DD-RSH-CAM, as a correction to r2SCAN+rVV10 run on KLi2SbS4 (space group I-42m), (101) surface (remark: about 1.4 eV more on a face of like energy) finished: E_vac − E_VBM (DD-RSH-CAM) = 6.24 eV, depth of the DD-RSH-CAM conduction band minimum below the vacuum level = 1.93 eV
DD-RSH-CAM, as a correction to r2SCAN run on sodalite-type Ca4Al6O13, (1 1 0) surface plane, atoms: as cut (remark: a learned potential puts a cut that couldn't be used 0.45 J/m² lower) finished: E_vac − E_VBM (DD-RSH-CAM) = 9.08 eV, depth of the DD-RSH-CAM conduction band minimum below the vacuum level = 1.10 eV
DD-RSH-CAM, as a correction to r2SCAN+rVV10 run on Bi2GeTe4 (space group R-3m), (0001) surface finished: E_vac − E_VBM (DD-RSH-CAM) = 4.69 eV, depth of the DD-RSH-CAM conduction band minimum below the vacuum level = 4.09 eV
DD-RSH-CAM, as a correction to r2SCAN run on triclinic CaGe2O5, (1 1 0) surface plane finished: E_vac − E_VBM (DD-RSH-CAM) = 9.18 eV, depth of the DD-RSH-CAM conduction band minimum below the vacuum level = 2.83 eV
DD-RSH-CAM, as a correction to r2SCAN+rVV10 run on cubic AgPF6 (space group Fm-3m, cubic), (1 0 0) surface plane (remark: about 0.5 eV less on a face of like energy; the crystal distorts in a learned potential) finished: E_vac − E_VBM (DD-RSH-CAM) = 11.92 eV, depth of the DD-RSH-CAM conduction band minimum below the vacuum level = 1.48 eV
DD-RSH-CAM, as a correction to r2SCAN+rVV10 run on orthorhombic BaY2O4 (space group Pnma, orthorhombic), (0 0 1) surface plane finished: E_vac − E_VBM (DD-RSH-CAM) = 6.58 eV, depth of the DD-RSH-CAM conduction band minimum below the vacuum level = 0.43 eV
DD-RSH-CAM, as a correction to r2SCAN+rVV10 run on KAlTe2 (space group I4/mcm), (110) surface (remark: about 2.2 eV more on a face of like energy) finished: E_vac − E_VBM (DD-RSH-CAM) = 3.90 eV, depth of the DD-RSH-CAM conduction band minimum below the vacuum level = 1.05 eV
DD-RSH-CAM, as a correction to r2SCAN+rVV10 run on double perovskite NaBa2IO6, (1 1 1) surface plane finished: E_vac − E_VBM (DD-RSH-CAM) = 6.08 eV, depth of the DD-RSH-CAM conduction band minimum below the vacuum level = -0.42 eV
DD-RSH-CAM, as a correction to r2SCAN+rVV10 run on tetragonal ordered BeTe0.5Se0.5 (space group I-42d, tetragonal), (1 1 0) surface plane finished: E_vac − E_VBM (DD-RSH-CAM) = 6.09 eV, depth of the DD-RSH-CAM conduction band minimum below the vacuum level = 2.97 eV
DD-RSH-CAM, as a correction to r2SCAN+rVV10 run on monoclinic Al4SnO7 (space group C2/c, monoclinic), (1 0 0) surface plane finished: E_vac − E_VBM (DD-RSH-CAM) = 7.34 eV, depth of the DD-RSH-CAM conduction band minimum below the vacuum level = 2.03 eV
DD-RSH-CAM, as a correction to r2SCAN run on monoclinic ZnIn2GeN4 (space group Pc, monoclinic), (0 1 0) surface plane finished: E_vac − E_VBM (DD-RSH-CAM) = 5.97 eV, depth of the DD-RSH-CAM conduction band minimum below the vacuum level = 4.15 eV
DD-RSH-CAM, as a correction to r2SCAN+rVV10 run on orthorhombic MgSiN2 (space group Pna21), (010) surface finished: E_vac − E_VBM (DD-RSH-CAM) = 6.99 eV, depth of the DD-RSH-CAM conduction band minimum below the vacuum level = 0.49 eV